wurtzite zinc monosulfide (P6_3mc, No. 186), Al on the Zn site, 1-in-18 replacement
functional: DFT-PBEsol
calculated largest spacing between adjacent energy levels near the Fermi level: 2.132 eV
calculated E_LUMO − E_HOMO: 0.000 eV
lab value: undoped ZnS (2H, P63mc): band gap = 3.91 eV (2 K, gap at Gamma)

In5GaP5Sb (P3m1, No. 156), Sn on the Ga site, 1-in-4 replacement
functional: DFT-PBE
calculated largest spacing between adjacent energy levels near the Fermi level: 0.271 eV

MgZn2S3 (R3m, No. 160)
functional: DFT-PBE
calculated largest spacing between adjacent energy levels near the Fermi level: 2.397 eV
calculated E_LUMO − E_HOMO: 2.397 eV

TiSiC2 (R3m, No. 160), Bi on the Ti site, 1-in-7 replacement
functional: DFT (r2SCAN)
calculated largest spacing between adjacent energy levels near the Fermi level: 1.584 eV
calculated E_LUMO − E_HOMO: 0.000 eV

Si3Ge3N8 (Pm, No. 6)
functional: hybrid DFT (HSE06)
calculated largest spacing between adjacent energy levels near the Fermi level: 4.835 eV
calculated E_LUMO − E_HOMO: 4.835 eV

TiSn3O8 (C222, No. 21), Sb on the Sn site (site 2 of 2), 16.7% Sb substitution
functional: DFT-PBE
calculated largest spacing between adjacent energy levels near the Fermi level: 1.827 eV
calculated E_LUMO − E_HOMO: 0.000 eV

In2MoO6 (P-31m, No. 162), neutral O-site vacancy, 27 atoms/cell
functional: HSE06@PBE
calculated largest spacing between adjacent energy levels near the Fermi level: 2.335 eV
calculated E_LUMO − E_HOMO: 2.335 eV

ScAl5N6 (R3), O substituting for N (site 4 of 4), 1 in 12
functional: DFT (r2SCAN)
calculated largest spacing between adjacent energy levels near the Fermi level: 3.266 eV
calculated E_LUMO − E_HOMO: 0.000 eV